DFT results

formula, symmetry, system, method, remark, result
"otherwise H-covered Si(001)-2×1, with its top layer of Ge", -, "band of the twist of BH2 bonded to two Ge (mixed with the wag of H bonded to B and Ge; one mode per cell) at the reacting site after the step B2H6(g) → BH3* + BH3(g) (at the two atoms of one dimer (bare Ge and bare Ge)), cell area 2.4 nm²", r2SCAN+rVV10, "not checked against measurements; this method's intensities are noisy on Si and Ge, and weak ones by twofold or more; the product may have lower forms", "infrared intensity (per cell, field normal to the surface) 0.0 km/mol"
the reaction SiN(C(CH3)(NCH3))(CH3)* → Me-amd* + Si* on Ru(10-11), -, "Me-amd: N,N'-dimethylacetamidinate", harmonic transition-state theory on r2SCAN+rVV10//rev-vdW-DF2, the same calculation in rev-vdW-DF2 missed its lab check on barriers, "log10 of the forward rate constant in s⁻¹ (200 °C) 5.4; log10 of the forward rate constant in s⁻¹ (300 °C) 6.9; log10 of the forward rate constant in s⁻¹ (400 °C) 8.0; log10 of the backward rate constant in s⁻¹ (300 °C, per site at unit coverages) 2.8"
gas-phase reaction Os(CO)3 → Os(CO)2 + CO, -, -, a collision-limit estimate on ωB97M-V//PBE0-D3(BJ), "not checked against measurements; unsure, as CCSD(T) disagrees; spin-orbit coupling is treated only roughly; a ground state's spin is unsure", log10 of an upper bound on the high-pressure rate constant in s⁻¹ (200 °C) -1.7; log10 of an upper bound on the high-pressure rate constant in s⁻¹ (300 °C) 1.5; log10 of an upper bound on the high-pressure rate constant in s⁻¹ (400 °C) 3.7
clean Mo(110), -, "surface Mo atom (bonded to 10 Mo, and to C of the adsorbate; level with the adsorbate-free surface's top heavy atom) beside intact adsorbed Mo(C6H6)2, adsorbate coverage of 0.89 per nm²", r2SCAN ΔSCF on r2SCAN+rVV10 geometries, "its lab check passed, but had no case like this; partly dissociated, with a bond stretched by over 18%; at best metastable, as a reacted form is lower", "core-level Mo 3d5/2 binding energy (from the Fermi level, calibrated to one measured line) 227.76 eV; core-level Mo 3d5/2 binding-energy shift (relative to the substrate's own line) -0.13 eV; initial-state part of the Mo 3d5/2 shift (relative to the substrate's own line) -0.02 eV; final-state (screening) part of the Mo 3d5/2 shift (relative to the substrate's own line) -0.11 eV"
low-density a-InGaZnO4 (ρ = 4.75 g/cm³), -, "O atom (bonded to 2 Ga and 1 Zn; 3.04 Å from the defect) at an O vacancy (charge 0; the missing O was bonded to 2 In and 1 Ga; nearest metals In at 1.5 Å, Ga at 1.9 Å, Zn at 3.0 Å, In at 3.1 Å and Ga at 3.4 Å)", LAK on r2SCAN geometries, "such values missed their lab check; a learned potential made the glass; includes a lasting rearrangement of the glass; the sign means little, as η is near 1", quadrupole coupling C_Q of ¹⁷O -4.99 MHz
gas-phase dissociative electron attachment e⁻ + Ru(allyl)I(CO)2 → Ru(allyl)(CO)2 + I⁻, -, -, PBE0-D3(BJ)//ωB97X-D3(BJ), not checked against measurements, thermochemical threshold energy at 0 K -0.80 eV
"methylated amorphous SiO2 as a model for SiOCH, with 2.8 Si–CH3 nm⁻² and 1.4 OH nm⁻²", -, "reaction [CO2]H* + RuO4 → [CO2]ORuO2(OH)* at a full inhibitor layer of HCOOH (bound by HCOOH + OH* → CHO2* + H2O; 1.4 per nm²), less one molecule per cell,, supercell area 1.45 nm², p_gas = 10 Pa", transition-state theory on optB88-vdW//r2SCAN+rVV10, not checked against measurements; one patch of a glass that a learned potential made; the slab may have a lower form; with estimated vibrations, "log10 of the net rate per site in s⁻¹, ignoring competing reactions (150 °C) -2.0; log10 of the net rate per site in s⁻¹, ignoring competing reactions (250 °C) -1.5; log10 of the net rate per site in s⁻¹, ignoring competing reactions (350 °C) -1.2"
the gas-phase dissociative ionization e⁻ + La(NH2) → La + NH2⁺ + 2 e⁻, -, -, r2SCAN-D4//ωB97X-D3(BJ), not checked against measurements; an atom's spin-orbit lowering may be too small, thermochemical threshold energy at 0 K 14.91 eV
cubic Rh, Fm-3m, substitutional tungsten, PBEsol, this method missed its lab check, isotropic principal value of the elastic dipole (positive if it expands the crystal) 3.6 eV
the gas-phase dissociative ionization e⁻ + GaMeBr2 → GaBr2 + CH3⁺ + 2 e⁻, -, -, r2SCAN-D4//ωB97X-D3(BJ), not checked against measurements, thermochemical threshold energy at 0 K 13.01 eV
gaseous Te(NH2)2, -, name: diamidotellurium, ωB97X-D3(BJ), -, zero-point energy 1.419 eV; lowest harmonic wavenumber 216 cm-1; highest harmonic wavenumber 3679 cm-1
CH2C(CH2)NH2/NiSi2(111) (Si-terminated), -, -, rev-vdW-DF2, -, net Bader charge on the adsorbate -0.58 e; work function change on adsorption (one adsorbate per 1.15 nm²) -1.03 eV; highest harmonic wavenumber of the adsorbate 3524 cm-1